Sb3InSe2Te4, sheet, +1.5% uniaxial strain in its plane, at right angles to a shortest lattice vector by LDA (remark: doubtful) → conduction band minimum below the vacuum level 4.81 eV
zirconium nitride in P63/mmc, #194, -0.5% uniaxial strain along [0001] by PBEsol (remark: without LO-TO splitting) → maximum zone-center phonon frequency (no LO-TO splitting) 466 cm^-1
ZrRuN2 in R-3m, +3% uniaxial strain along [11-20], other dimensions held by SevenNet-0+D3(BJ) (machine-learned potential) → min. optical phonon freq. at Γ (imag. as negative) -158.5 cm^-1
VTiSi2 in Cmmm, #65 by LDA → enthalpy of formation -0.48 eV per atom
cubic perovskite silver tantalate, -1% biaxial strain in the (001) plane by PBEsol → me* 0.32 m_e
HgGeO3 in R32, #155 by PBE+D3 (remark: doubtful) → electronic density of states near the Fermi level (within about 0.2 eV) 0.050 states/eV per atom
H2NiO2 in P-3m1, at 2 GPa by r2SCAN+rVV10 → cell parameter a 3.099 Å, length of lattice vector c 4.353 Å, mass density 4.251 g/cm3, ⟨dNN⟩ 1.185 Å, smallest first-neighbour distance of nickel 2.053 Å, largest Ni–ligand distance in the first coordination shell 2.053 Å [measured: H2NiO2 (brucite type, P-3m1) at ambient pressure: a = 3.117 Å; H2NiO2 (β, P-3m1) at ambient pressure: density 3.85 g/cm³]
KLi2F3 in Immm, at 4.5 GPa by PBEsol (remark: doubtful) → hole effective mass (harmonic mean over directions) 3.015 m_e